Calculated properties

According to DD-PBE0 on HSE06 geometries, a C–Zr defect pair (C(O)–Zr(Hf)) in hafnium dioxide (HfO₂) (Pca2₁) (charge +1, spin 1/2, on the O site with 4 Hf at a mean 2.18 Å, about C1 symmetry, nucleus: Hf with 7 O at 2.03 to 2.25 Å, 4.51 Å from the atom with the most spin) (remark: the electron may be partly the host's own) has a Voronoi spin population of the atom of 0.005 electrons.
At the PBEsol on HSE06 geometries level, Ta substituting for Si in 4H-carborundum (4H polytype, charge 0, spin 1/2, on the quasi-cubic site of Si, about C1 symmetry, nucleus: Si with 4 C at 1.85 to 1.89 Å, 3.15 Å from the atom with the most spin, mean of 2 alike) (remark: not fully relaxed) shows a Voronoi spin population of the atom of 0.019 electrons.